DFT results

Compound	Symmetry	Case	Method	Remark	Result	observed
ruthenium oxide	No. 136	-	DFT-r2SCAN	-	density of electronic states g(E) within roughly 0.4 eV on either side of the Fermi level 0.566 states/eV per atom	-
TaWCSi	P-1	neutral Ta vacancy (16-fold site), under +1.2% of biaxial strain in the (001) plane (on the ordered crystal's own axes), 24-atom cell	DFT-r2SCAN	-	density of electronic states g(E) within roughly 0.4 eV on either side of the Fermi level 0.371 states/eV per atom	-
Cr3NiSb4	No. 164	As substitutional on Sb (next to 6 Cr), 25% As doping	DFT-PBEsol	-	density of electronic states g(E) within roughly 0.4 eV on either side of the Fermi level 0.706 states/eV per atom; spin polarization around the Fermi energy 2.63 %; total spin moment ms of the cell 7.79 μ_B; highest spin moment of any atom 2.620 μ_B	-
Na3AgIn2	No. 227	-	DFT-PBEsol	doubtful	density of electronic states g(E) within roughly 0.4 eV on either side of the Fermi level 0.337 states/eV per atom	-
Si4GeC3	No. 156	-	rev-vdW-DF2	-	density of electronic states g(E) within roughly 0.4 eV on either side of the Fermi level 0.208 states/eV per atom	-
GeSi4C	No. 156	-	GFN1-xTB (tight binding)	-	density of electronic states g(E) within roughly 0.4 eV on either side of the Fermi level 0.095 states/eV per atom	-
Cu2As	No. 129	neutral N at an interstitial site, cell size N_atoms = 24	r²SCAN+rVV10	-	density of electronic states g(E) within roughly 0.4 eV on either side of the Fermi level 0.309 states/eV per atom	-
maslovite (PtBiTe)	-	Se substitutional on Te, 1 in every 8 substituted	SCAN	-	density of electronic states g(E) within roughly 0.4 eV on either side of the Fermi level 0.437 states/eV per atom	-
elemental barium-I	-	Cs on a lattice site, 1 in every 32 substituted	optB88-vdW	-	density of electronic states g(E) within roughly 0.4 eV on either side of the Fermi level 1.062 states/eV per atom	-
cobalt metastannate	No. 148	-	PBE+rVV10L	doubtful	density of electronic states g(E) within roughly 0.4 eV on either side of the Fermi level 0.374 states/eV per atom; spin polarization around the Fermi energy -97.82 %	-
Hf2Zr3NbN6	No. 10	neutral N-site vacancy (next to 2 Hf, 2 Nb and 2 Zr), cell size N_atoms = 24	DFT-PBEsol	-	density of electronic states g(E) within roughly 0.4 eV on either side of the Fermi level 0.330 states/eV per atom	-
NiAs-type scandium monotelluride	-	Y substitutional on Sc, +1% (0001) epitaxial strain, dopant fraction 1/18	DFT (LDA)	-	density of electronic states g(E) within roughly 0.4 eV on either side of the Fermi level 0.768 states/eV per atom	-
Ga3N2P	No. 156	neutral Ga-on-N antisite (site 3 of 4), cell size N_atoms = 36	PBEsol+D3	doubtful	density of electronic states g(E) within roughly 0.4 eV on either side of the Fermi level 0.190 states/eV per atom	-
Al4HfZrC5	No. 160	neutral Al-site vacancy (site 2 of 4), cell size N_atoms = 33	DFT-PBE	-	density of electronic states g(E) within roughly 0.4 eV on either side of the Fermi level 0.271 states/eV per atom	-
TiMoN	No. 157	neutral N-site vacancy (site 1 of 2), cell size N_atoms = 27	DFT-PBE	-	density of electronic states g(E) within roughly 0.4 eV on either side of the Fermi level 0.574 states/eV per atom	-
WMo2ReS8	No. 25	-	DFT-PBE	-	density of electronic states g(E) within roughly 0.4 eV on either side of the Fermi level 0.234 states/eV per atom	-
PdPb2	I4/mcm	-	DFT-PBE	-	density of electronic states g(E) within roughly 0.4 eV on either side of the Fermi level 0.492 states/eV per atom	-
AlB2-type HfB2	P6/mmm	-	optB88-vdW	-	density of electronic states g(E) within roughly 0.4 eV on either side of the Fermi level 0.100 states/eV per atom	-
TiNiSi4	R-3m	-	SCAN	-	density of electronic states g(E) within roughly 0.4 eV on either side of the Fermi level 0.317 states/eV per atom	-
C15 ZrMn2	No. 227	neutral Mn-site vacancy, cell size N_atoms = 24	DFT-PBEsol	-	density of electronic states g(E) within roughly 0.4 eV on either side of the Fermi level 1.321 states/eV per atom; spin polarization around the Fermi energy 12.46 %; total spin moment ms of the cell 6.484 μ_B; highest spin moment of any atom 0.749 μ_B	-
Zr4TiCN4	No. 71	-	DFT-PBEsol	-	density of electronic states g(E) within roughly 0.4 eV on either side of the Fermi level 0.327 states/eV per atom	-
InGaSb2	No. 160	Te substitutional on Sb (next to 4 In), 6.25% Te doping	DFT-PBE	-	density of electronic states g(E) within roughly 0.4 eV on either side of the Fermi level 0.111 states/eV per atom	-
rock-salt zirconium monoarsenide	-	neutral Zr-site vacancy, cell size N_atoms = 32	DFT-PBE	-	density of electronic states g(E) within roughly 0.4 eV on either side of the Fermi level 0.469 states/eV per atom	-
MnZn	No. 221	-	DFT-PBEsol	-	density of electronic states g(E) within roughly 0.4 eV on either side of the Fermi level 0.582 states/eV per atom; spin polarization around the Fermi energy -41.41 %; highest spin moment of any atom 2.765 μ_B	Mn0.50Zn0.50 (alloy, β1, CsCl type, Pm-3m): ordered moment 3.4 μB (for Mn, canted, total Mn moment, neutron diffraction)
Hf3NbO8	No. 121	neutral O-site vacancy (10-fold site), cell size N_atoms = 24	DFT-r2SCAN	doubtful	density of electronic states g(E) within roughly 0.4 eV on either side of the Fermi level 0.289 states/eV per atom	-
Ca3Au3PSb2	P-6	S substituting for Sb (next to 6 Au and 3 Ca), 25% S	DFT-r2SCAN	-	density of electronic states g(E) within roughly 0.4 eV on either side of the Fermi level 0.172 states/eV per atom	-
LaAuSn	No. 186	Li substitutional on Au, 16.7% Li doping, +1.2% biaxial strain in the (0001) plane	DFT-PBEsol	-	density of electronic states g(E) within roughly 0.4 eV on either side of the Fermi level 0.236 states/eV per atom	-
PdPtTe2	No. 47	-	DFT-PBE	-	density of electronic states g(E) within roughly 0.4 eV on either side of the Fermi level 0.222 states/eV per atom	-
Li2AgF6	P42/mnm	-	DFT-PBE	doubtful	density of electronic states g(E) within roughly 0.4 eV on either side of the Fermi level 0.364 states/eV per atom	-
NbPbS2	No. 194	Se substitutional on S, 25% Se doping	DFT-PBE	doubtful	density of electronic states g(E) within roughly 0.4 eV on either side of the Fermi level 0.352 states/eV per atom	-
KMnAs	No. 129	neutral K-site vacancy, cell size N_atoms = 24	DFT-PBE	-	density of electronic states g(E) within roughly 0.4 eV on either side of the Fermi level 0.228 states/eV per atom; total spin moment ms of the cell 0.001 μ_B; highest spin moment of any atom 3.776 μ_B	-
Laves phase KBi2	-	Sb substitutional on Bi, 1 in every 16 substituted	DFT-r2SCAN	doubtful: the k-mesh, or the interpolation on it, may be too coarse	density of electronic states g(E) within roughly 0.4 eV on either side of the Fermi level 0.268 states/eV per atom	-